Simulation summary

LiHg₂Br₅ in P1; r2SCAN + SOC; r2SCAN band gap with spin-orbit coupling 2.28 eV
Ta2RhIrSn2 in Pm; r2SCAN + SOC; r2SCAN band gap with spin-orbit coupling 1.14 eV
RbAg₂F₇ in C2/c; r2SCAN + SOC; r2SCAN band gap with spin-orbit coupling 1.40 eV
K₅AgO₂Te in P4/mmm; r2SCAN + SOC; r2SCAN band gap with spin-orbit coupling 1.71 eV
Ag₅BiF₈ in I4̄; r2SCAN + SOC; r2SCAN band gap with spin-orbit coupling 2.06 eV
cubic double perovskite Sr₂MgTeO₆; r2SCAN + SOC; r2SCAN band gap with spin-orbit coupling 3.44 eV
Na2B12H12 in P21/c; r2SCAN + SOC; r2SCAN band gap with spin-orbit coupling 6.05 eV
RbNaPtCl6 in P312; r2SCAN + SOC; r2SCAN band gap with spin-orbit coupling 2.36 eV
AlSbI₆ in C2/m; r2SCAN + SOC; r2SCAN band gap with spin-orbit coupling 2.01 eV
GaIBr in P1; r2SCAN + SOC; r2SCAN band gap with spin-orbit coupling 2.16 eV
C₁₁H₁₁ClN₂O₄ in P2₁; r2SCAN + SOC; r2SCAN band gap with spin-orbit coupling 3.77 eV
C₁₆H₁₄Ag₄I₅N in Pc; r2SCAN + SOC; r2SCAN band gap with spin-orbit coupling 1.08 eV